Computed values

| crystal | system | functional | remark | result |
|---|---|---|---|---|
| elementary step Si₂H₆* → SiH₃SiH₂* + H* on Si-covered Ru(0001) with 11.8 preadsorbed Si atoms per nm² | slab area 1.02 × 10⁻¹⁴ cm² per cell | r2SCAN+rVV10//rev-vdW-DF2 | not checked against measurements; the surface itself rearranges; the layer rearranges into a lower form than its reference; the layer has a lower arrangement that the search missed | energy of reaction with all species adsorbed separately -1.85 eV |
| Al(CH₂CHCH₂)Cl* dissociation into AlCl* and CH₂CHCH₂* on the Al/Ir-terminated IrAl(110) surface | - | r2SCAN+rVV10//rev-vdW-DF2 | this method puts whole depositions too far uphill | energy of reaction with all species adsorbed separately -0.48 eV |
| native oxide of Co metal (wurtzite CoO(0001) model, 5.7 bridging OH groups per nm²) | reaction HfCl4 → HfCl3* + Cl* at a full inhibitor layer of acetic acid (bound by AcOH + OH* → C2H3O2* + H2O; 5.7 per nm²), less one molecule per cell,, 1.40 nm² of surface per supercell | HSE06-D3(BJ)//r2SCAN+rVV10 | not checked against measurements; other bonds change too | adsorbed-product state energy with respect to the isolated reactants -1.95 eV |
| the reaction MoH(Cp)* → MoH* + (Cp)* on Mo(111) | - | optB88-vdW//rev-vdW-DF2 | this method puts whole depositions too far uphill | energy of reaction with all species adsorbed separately 0.25 eV |
| the reaction CHCHCHCHCCHCHCH* → CHCHCHCHC* + CHCHCH* on Al-terminated θ-CuAl2(001) | - | rev-vdW-DF2 | not checked against measurements | energy of reaction with all species adsorbed separately -0.10 eV |
| H-terminated Si(100)-(2×1), one H per dimer atom | etch step (*Si)2(*SiH)Si(OH) + OH(g) → Si-O-Si, with the radical bridging the two atoms whose bond has parted (OH• breaking the Si-Si dimer bond), periodic surface cell, 1.18 nm² in area | r2SCAN+rVV10 | not checked against measurements; its electronic state is in doubt | ΔE_rxn (separated reactants → product) -2.84 eV |
| pristine W(110) | reaction WOCl4 → WOCl3* + Cl* at a full inhibitor layer of butanethiol (bound by BuSH → C4H9* + S* + ½ H2; 2.7 per nm²), less one molecule per cell,, 1.48 nm² of surface per supercell | optB88-vdW//r2SCAN+rVV10 | not checked against measurements | adsorbed-product state energy with respect to the isolated reactants -3.83 eV |
| amorphous SiO₂ with 4.1 OH per 100 Å² of surface | reaction [C2H3O2]* + Mo(PhEt)2 → [C2H3O2]Mo(PhEt)* + PhEt (Mo(PhEt)2 = bis(ethylbenzene)molybdenum) at a full inhibitor layer of acetic acid (bound by AcOH + OH* → C2H3O2* + H2O; 3.4 per nm²), 1.45 nm² of surface per supercell | r2SCAN+rVV10 | not checked against measurements; one patch of a glass that a learned potential made; the separated products may be too high; the slab has a lower form | ΔE_rxn (separated reactants → separated products) 1.09 eV |
| the reaction RhF* + H* → Rh* + HF* on Si-terminated MnP-type RhSi(011) (axes b < a < c) | - | RPBE//rev-vdW-DF2 | this method puts whole depositions too far uphill; a bond is so stretched that an adsorbate may be little more than its pieces | energy of reaction with all species adsorbed separately 0.84 eV |
| reaction Al(EtCp)(CH3)2* → Al(CH3)2* + (EtCp)* on Al/Ni-terminated NiAl(110) | - | rev-vdW-DF2 | this method puts whole depositions too far uphill | energy of reaction with all species adsorbed separately -0.31 eV |
| *SiCl₃N(C(CH₃)(NCH₃))(CH₃) → *Me-amd + *SiCl₃ on NiSi(111) (Ni/Si-term.) | Me-amd: N,N'-dimethylacetamidinate | r2SCAN+rVV10//rev-vdW-DF2 | not checked against measurements; a lower, chelated state may have been missed | energy of reaction with all species adsorbed separately -1.47 eV |
| the reaction CH3CH2OH* + Cl* → CH3CH2O* + HCl* on Ir(111) | - | optB88-vdW//rev-vdW-DF2 | not checked against measurements | energy of reaction with all species adsorbed separately 1.22 eV |
| elementary step CH₂C(O)CHC(CH₂)O* + O* → CH₂C(O)CHC(CH)O* + OH* on Co(0001) | - | rev-vdW-DF2 | not checked against measurements | energy of reaction with all species adsorbed separately 0.52 eV |
| elementary step CHNH* + * → HCN* + H* on C54-TiSi₂(111) with Si termination | - | rev-vdW-DF2 | not checked against measurements | energy of reaction with all species adsorbed separately 0.25 eV |
| the reaction CHNC(CH3)NCH* → CHNC(CH3)NC* + H* on Al/Co-terminated CoAl(110) | - | r2SCAN+rVV10//rev-vdW-DF2 | not checked against measurements; the slab's lower magnetic state isn't used | energy of reaction with all species adsorbed separately -0.47 eV |
| the reaction Ti(CH3CH(CH2)CH3)(N(CH3)2)2Cl* → Ti(N(CH3)2)2Cl* + CH3CH(CH2)CH3* on Al-terminated Al3Ti(110) | - | RPBE//rev-vdW-DF2 | this method puts whole depositions too far uphill | energy of reaction with all species adsorbed separately -0.95 eV |
| surface dissociation step SiCl₂CH₃* + * → SiClCH₃* + Cl* on Co/Si-terminated CoSi(100) | - | r2SCAN+rVV10//rev-vdW-DF2 | not checked against measurements; the slab's lower magnetic state isn't used | energy of reaction with all species adsorbed separately -0.12 eV |
| H-terminated GaN(000-1) | reaction H* + H* → H2(g) (recombinative desorption) at two neighbouring top atoms (N-H and N-H), 0.75 ML H coverage, 1.05 nm² surface cell | rev-vdW-DF2//r2SCAN+rVV10 | not checked against measurements | energy of reaction to the separated products 4.78 eV |
| amorphous Al₂O₃ with 7.2 OH per 100 Å² of surface | reaction [C4H4N]* + MoCl5 → Cl* + [C4H4N]MoCl4 at a full inhibitor layer of pyrrole (bound by pyrrole + OH* → C4H4N* + H2O; 2.7 per nm²), less one molecule per cell,, 1.11 nm² of surface per supercell | HSE06-D3(BJ)//r2SCAN+rVV10 | not checked against measurements; one patch of a glass that a learned potential made; the slab has a lower form | ΔE_rxn (separated reactants → separated products) -0.22 eV |
| Ta(CH₃)F₄* + H* -> TaF₄* + CH₄* step on the Al-terminated Al₃Ta(110) slab | - | rev-vdW-DF2 | this method puts whole depositions too far uphill | energy of reaction with all species adsorbed separately -0.66 eV |
| NH₃* + I* -> NH₂* + HI* step on the Si-terminated NbSi₂(10-12) slab | - | r2SCAN+rVV10//rev-vdW-DF2 | not checked against measurements | energy of reaction with all species adsorbed separately 0.99 eV |
| otherwise H-covered Si(001)-2×1 | reaction SiH2CH3* + H* → SiH2* + CH4(g) (elimination from an adsorbed fragment; the group's CH3 leaves with the other site's H) at the two atoms of one dimer (Ge-SiH2CH3 and Ge-H), 2.36 nm² cell | RPBE//r2SCAN+rVV10 | not checked against measurements; the path's product lies well above the lowest | energy of reaction to the separated products 1.46 eV; surface reaction energy excluding product desorption 1.54 eV; desorption energy of the volatile product -0.08 eV |
| dissociation of adsorbed C₂H₂ into CHC* and H* on Si-terminated NiSi₂(111) | - | optB88-vdW//rev-vdW-DF2 | not checked against measurements | energy of reaction with all species adsorbed separately 0.81 eV |
| the reaction MoF2* + H* → MoF* + HF* on Si-terminated tetragonal MoSi2(112) | - | optB88-vdW//rev-vdW-DF2 | this method puts whole depositions too far uphill; the surface itself rearranges | energy of reaction with all species adsorbed separately 0.06 eV |